PET-MAD-S 1.6 (machine-learned potential) run on TaMoSe4, isolated sheet finished: lowest zone-center optical phonon frequency (negative if imaginary) = 90.15 cm^-1